According to GGA-PBEsol, hexagonal Au1 Bi1 Sr1 (space group P6$_3$/mmc, no. 194) has a formation energy from the elements of -0.8 eV per atom.
At the HSE06+D3 level, trigonal Ga8 S3 Se5 (space group P3m1, no. 156) (at 0.5 GPa) shows a relative volume variation of -2.332 %.
At the GGA-PBEsol level, monoclinic Se4 Ti3 (space group C2/m, no. 12) (at 4 GPa) shows a cell parameter a of 13.16 Å, a unit-cell edge length b of 3.417 Å, a unit cell dimension c of 6.306 Å, a D$_{calc}$ of 6.075 g cm⁻³, a mean NN distance of 2.515 Å and a shortest Ti–X distance (X in the first shell) of 2.499 Å.
At the DFT-LDA level, monoclinic C1 Ga1 Re2 (space group C2/m, no. 12) shows an average DOS within approximately ±0.2 eV of the Fermi level of 0.545 states/eV per atom.
At the GGA-PBEsol level, rhombohedral Co1 Cu1 La2 O6 (space group R$\bar{3}$, no. 148) shows a formation energy from the elements of -2.3 eV per atom.
According to MACE-MPA-0 (machine-learned potential), monoclinic Cu1 N2 O8 Sr2 (space group C2/m, no. 12) has a compression modulus of 57 GPa.
At the GGA-PBEsol level, trigonal Mg1 Pb5 Se1 Te5 (space group P3m1, no. 156) shows a V/N of 31 Å3/atom.
According to DFT-LDA, Co3Ti2Si (space group P-3m1) has a theoretical electronic band gap of 0.0 eV.